DFT results

When an O atom (bonded to 2 In and 2 Ga; to 1 In and 2 Ga without the defect; 3.10 Å from the defect) at interstitial H (charge -1; as a hydroxyl; nearest metals In at 2.1 Å, In at 2.4 Å, In at 2.4 Å, In at 2.7 Å and In at 2.8 Å) in a-InGaO (In:Ga = 2:1) is calculated with LAK on r2SCAN geometries (remark: such values missed their lab check; a learned potential made the glass; the structure isn't a minimum in HSE06; it may ionize in a larger cell; metals trap two of the electrons, and in HSE06 such forms are almost never as stable as charge +1), the nuclear quadrupole coupling constant C_Q of ¹⁷O is -4.48 MHz.

We ran HISS on P on Si's site next to P on Si's site in alpha-quartz SiO2 (P3221) (net spin 1 μB at charge -1 and 0 μB at charge -2, in a metastable form at charge -1) (remark: one charge is never the lowest (negative U); such values missed their lab check) and found that its reorganisation energy λ for q = -1, starting at the q = -2 equilibrium geometry is 1.88 eV and its reorganisation energy λ for q = -2, starting at the q = -1 equilibrium geometry is 2.01 eV.

When an F atom (bonded to W, and to Ta of the surface; F-W 2.10 Å, F-surface Ta 2.13 Å; one of 4 alike) of intact adsorbed WF6 on TaN(100) (cubic, clean, distorted) (coverage 0.65 per nm²) is calculated with r2SCAN+rVV10 (remark: the thin slab distorts; the surface is metastable, as it has a lower form; a lower magnetic state wasn't used; a bond of the surface opens), the height above the topmost non-hydrogen atom of the adsorbate-free surface is 1.5 angstrom.

When a shorted capacitor of polar (Pca21) ZrO2 (001) between Zr-ended ZrN(111) electrodes (8 cation planes thick, rock-salt ZrN strained to fit the film, abrupt single-domain model, polarization counted from cubic fluorite) is calculated with TASK on r2SCAN+rVV10 geometries (remark: not checked against measurements; the electrode is strained by up to 6.2%; a band edge is near the Fermi level in r2SCAN+rVV10, so carriers may spill into the film), the out-of-plane electric field E_z inside the film (negative if antiparallel to P) is -4.8 MV/cm.

When an iridium-on-indium substitution (IrIn) in ordered In0.5Al0.5P (P-4m2, No. 115) is calculated with DFT-HSE06, the emission FWHM at 300 K for hole capture in charge state -1 is 0.25 eV.

We ran r2SCAN+rVV10 on an N atom (in C9H24HfN3; bonded to 2 C and Hf; accepting an H bond from O; one of 3 alike) of the adsorbed product of the step O-H* + Hf(NEtMe)4 → O-Hf(NEtMe)3* + HNEtMe on hydroxylated hexagonal La2O3(0001) (10.0 OH/nm²) (coverage 0.83 per nm²) (remark: one of several forms of this termination; the surface is metastable, as it has a lower form; the product may have lower forms) and found that its distance from N to its nearest bonded C neighbour is 1.45 angstrom, its maximum bond distance r_max(N–C) is 1.46 angstrom, its bond length d(N-Hf) is 2.10 angstrom, its length of the hydrogen bond accepted from oxygen, measured between H and the acceptor is 2.05 angstrom and its height above the topmost non-hydrogen atom of the adsorbate-free surface is 2.4 angstrom.

When the NH3 adsorbate on Rh(211) precovered with ethylcyclopentadienyl at an areal density of 1.7 nm⁻² (1.78 nm² cell) is calculated with r2SCAN+rVV10//rev-vdW-DF2 (remark: the same calculation in rev-vdW-DF2 missed its lab check on clean surfaces; the slab's lower magnetic state isn't used), the energy of adsorption (negative = exothermic) is -1.10 eV.

When an O atom (neighbours Ga at 1.89 Å (which has 4 O), In at 2.16 Å (4 O), In at 2.19 Å (5 O), In at 2.44 Å (5 O); 2.53 Å from the defect) at an O vacancy holding one H (charge +1; as H on metal; the missing O was bonded to 3 In; nearest metals In at 2.1 Å, In at 2.2 Å, In at 2.6 Å, Ga at 2.7 Å and Ga at 3.2 Å) in amorphous In-Ga-Zn-O (In:Ga:Zn = 2:1:3) is calculated with HSE06 ΔSCF on r2SCAN geometries (remark: not checked against measurements; a learned potential made the glass; without the cell's charged background, about 0.2 eV higher per unit of positive charge), the core-electron binding energy shift ΔCEBE of O 1s from the O mean in the defect-free film is 0.24 eV.

When atomic I adsorbed on Al-terminated θ-CuAl2(001) precovered with 6.2 C2H5 per nm² (1.46 nm² cell) is calculated with RPBE//rev-vdW-DF2 (remark: the same calculation in rev-vdW-DF2 missed its lab check on clean surfaces; the surface itself rearranges; the layer has a lower arrangement that the search missed), the energy of adsorption (negative = exothermic) is -1.02 eV and the adsorption energy difference from the bare surface (positive if weaker) is 1.36 eV.

When a Zn atom (bonded to 5 O; 3.22 Å from the defect) at interstitial H (charge -1; as a hydroxyl; nearest metals Ga at 2.2 Å, Zn at 2.3 Å, In at 2.4 Å, In at 3.0 Å and In at 3.0 Å) in amorphous In-Ga-Zn-O (In:Ga:Zn = 2:1:1) is calculated with HSE06 on r2SCAN geometries (remark: such values missed their lab check; a learned potential made the glass; it may ionize in a larger cell; metals trap two of the electrons, and in HSE06 such forms are almost never as stable as charge +1), the ⁶⁷Zn quadrupole coupling C_Q (eQV_zz/h) is 26.9 MHz.

We ran DFT-r2SCAN on Mg replacing Ti at the (113) twin boundary in C54-phase TiSi2 (substituting for Ti 0.5 Å from the boundary plane, one solute atom per 0.72 nm², with a the shortest axis and c the longest) (remark: not checked against measurements) and found that its ΔE_seg from a substitutional site in bulk TiSi2 (negative = attractive) is -0.83 eV.

We ran harmonic transition-state theory on rev-vdW-DF2 on the reaction MoCp2Cl2* → Mo(cyclo[CCHCHCHCH])CpCl2* + H* on Mo(110) precovered with 5.7 CH3 per nm² (1.75 nm² cell) (remark: this method missed its lab check on clean surfaces' barriers; any barrier to entering the layer is left out; may be too fast, as any rise to the separated fragments isn't counted) and found that its log₁₀ of the reaction probability per gas-surface collision at 300 °C, without blocking by the layer is 0.0.

When polar o-HfO2 with 12.5% of the cations replaced by Ce ((001) film at 0% biaxial strain, one quasi-random Hf28Ce4O64 cell, uniform polarization reversal through the tetragonal structure) is calculated with DFT (LDA) (remark: not checked against measurements), the activation barrier for ferroelectric switching is 52.4 meV per formula unit, the energy difference between the reversed and initial states at fixed dopant positions is 3.8 meV per formula unit and the P_s along c (ΔP/2) is 50.6 μC/cm².

We ran r2SCAN molecular dynamics on a struck S lattice atom in MoS2 (2H polytype, bonded to 3 Mo, 150-atom cell at 0 K, at r2SCAN+rVV10's lattice, kicked about 3° off [10-10], 65° from pointing at a bonded neighbour, on a line that passes 1.4 Å from the Mo atom 3.7 Å ahead) (remark: not checked against measurements; from the kinematics of one head-on collision with a free atom) and found that its lowest Xe ion impact energy that can deliver the threshold recoil for any residual damage is 23.8 eV and its E_min of electrons to transfer E_d (any surviving defect) is 185 keV.

When the intermediate in the aqueous oxidation of the Si-C bond of Si(OH)2F-CH3 (a cluster model of a low-k organosilicate) by H2O2 (3 further explicit waters, etchant at 1 mol/L, multistep oxidation; at this point: adduct) is calculated with ωB97M-V/SMD//B3LYP-D4, the Si(central)–C(leaving) Wiberg index is 0.76, the IAO charge on the central Si atom is 1.82 e and the IAO partial charge of the leaving carbon atom is -0.93 e.

We ran r2SCAN+rVV10 on Co 2-mer on clean Si(100) reconstructed p(2×2) with buckled dimers (lowest form found, unreacted with the surface) (remark: this method missed its lab check; an atom lies within the surface; the lowest form lies wholly beneath the top layer; the intact adatom is only metastable; rests on an intact structure that is metastable against reacting with the surface; the flat form isn't level) and found that its average adatom–adatom binding energy per atom of the cluster, isolated-adatom reference (positive = attractive) is -0.01 eV and its detachment energy of one atom to an isolated adatom is -0.02 eV.

When interstitial Ni in GaAl3P4 (P-43m) (an ordered alloy) is calculated with DFT-HSE06, the minimum Ni–P interatomic distance in charge state +1 is 2.35 angstrom.

We ran r2SCAN+rVV10 on the reaction Si-C + HBr → Si-Br + H-C of one molecule with one Si-C bond in a-SiOCN containing 11 at.% H (Si40O40N18C10H14 cell) (at one 1.98 Å bond picked for a low transition state and for a low product, with the attacked Si bonded to 2 O, 1 N and 1 C, and the leaving C to 2 H and 2 Si at angles of 97°, 109° and 140° to the bond, with the molecule beside it, before it reacts) (remark: the glass is a bond-switching model) and found that its Si–C distance for the scissile bond (attacked to departing atom) is 1.98 angstrom, its internuclear distance r between the attacked silicon and the bromine of the attacking molecule is 4.12 angstrom, its Br–H distance (Br from the molecule, H the transferred atom) is 1.44 angstrom and its interatomic distance between the departing C and the migrating H is 4.47 angstrom.

When an O atom (bonded to 2 In and 2 Zn; 3.13 Å from the defect) at an O vacancy holding two H (charge 0; as two H on metals; the missing O was bonded to 1 In and 3 Zn; nearest metals Zn at 1.9 Å, Zn at 2.0 Å, In at 2.1 Å, Zn at 2.7 Å and Zn at 2.9 Å) in a-InZnO (In:Zn = 1:2) is calculated with LAK on r2SCAN geometries (remark: such values missed their lab check; a learned potential made the glass), the nuclear quadrupole coupling constant C_Q of ¹⁷O is 2.93 MHz.

We ran rev-vdW-DF2 on an ordered monolayer of the carboxylic acid C7H5F9O2 (R-COOH → RCOO* + ½ H2, R = 1H,1H,2H,2H-perfluorohexyl) on clean W(110) (3.54 molecules per nm², 1 per cell) (remark: a carboxylate has bent over, and binds through its carbon too) and found that its gauche defect count of the molecular tails is 0 per cell, its average number of bonds anchoring the adsorbate to the surface is 6 per molecule, its mean bonding distance between oxygen in the molecule and tungsten in the surface is 2.17 angstrom and its mean bonding distance between carbon in the molecule and tungsten in the surface is 2.48 angstrom.

When a single Au adatom on Ru(0001) under 3% of biaxial compression is calculated with transition-state theory on PBEsol with r2SCAN+rVV10's prefactor (remark: not checked against measurements), the adatom hop rate per path along the easy diffusion direction at 25 °C is 2e+10 s⁻¹ and the adatom hop rate per path along the easy diffusion direction at 100 °C is 4.3e+10 s⁻¹.

We ran harmonic transition-state theory on RPBE//rev-vdW-DF2 on the reaction RuCl2(CO)3* → RuCl2(CO)2* + CO* on Ru/Si-terminated CsCl-type RuSi(110) precovered with 4.1 I per nm² (0.97 nm² cell) (remark: may be too fast, as any rise to the separated fragments isn't counted) and found that its decadic logarithm of the forward rate coefficient in s⁻¹ at 200 °C is -19.4, its decadic logarithm of the forward rate coefficient in s⁻¹ at 300 °C is -14.2, its decadic logarithm of the forward rate coefficient in s⁻¹ at 400 °C is -10.5 and its log₁₀ of the reaction probability per gas-surface collision at 300 °C, without blocking by the layer is -30.2.

When Zr impurity in NbN (P-6m2, No. 187) (rich limits set by the pure elements or spontaneous vacancies, ignoring other compounds) is calculated with PBEsol on r2SCAN geometries (remark: the same calculation in r2SCAN missed its lab check), the equilibrium activation energy for diffusion by the Nb vacancy mechanism, relative to its most stable site (Nb-rich limit) is 6.48 eV and the N-rich equilibrium activation enthalpy of diffusion via V_Nb, with its most stable site as the zero of energy is 3.82 eV.

We ran r2SCAN+rVV10 on a zero-bias junction of w-ZnO(0001) with Ti-terminated TiN(111) on both sides (8 cation planes thick, rock-salt TiN strained to fit the film, single domain) (remark: this method missed its lab check; an interface reacted; sensitive to the k-mesh; carriers spilled into the film in r2SCAN+rVV10, so barriers and fields reflect a pinned band edge, not the interface; includes any change in the interface's bonding) and found that its electron barrier with polarization pointing away from the electrode minus that with it pointing toward the electrode is -0.51 eV and its effective screening length λ_eff is -0.026 angstrom.